## Co7Ge3 (space group C2/m)
DFT (PBEsol) results
speed of sound (longitudinal, polycrystalline): 5.941 km s⁻¹
shear sound speed (polycrystalline): 3.047 km s⁻¹
elastic Debye temperature θ_D: 456.7 K

## monoclinic PdTi4Hf2Sb (space group #6)
DFT (PBEsol) results
speed of sound (longitudinal, polycrystalline): 4.825 km s⁻¹
shear sound speed (polycrystalline): 2.571 km s⁻¹
elastic Debye temperature θ_D: 328.8 K

## monoclinic Rh3Ir4Fe (space group #12)
DFT (PBEsol) results
speed of sound (longitudinal, polycrystalline): 5.602 km s⁻¹
shear sound speed (polycrystalline): 3.130 km s⁻¹
elastic Debye temperature θ_D: 434.9 K

## Mg2C (space group Fm-3m)
PET-MAD-S 1.6 (machine-learned potential) results
speed of sound (longitudinal, polycrystalline): 8.712 km s⁻¹
shear sound speed (polycrystalline): 5.436 km s⁻¹
elastic Debye temperature θ_D: 750.5 K